Simulation summary

vdW-DF predicts that YInGa₂N₄ (Pmmm, no. 47) (at 10 GPa) (remark: doubtful) has a density of states within about 0.2 eV of the Fermi energy of 0.135 states/eV per atom.
LDA gives InTiF₄ (P4̄3m, no. 215) a largest local magnetic moment (spin contribution) of 0.962 Bohr magnetons.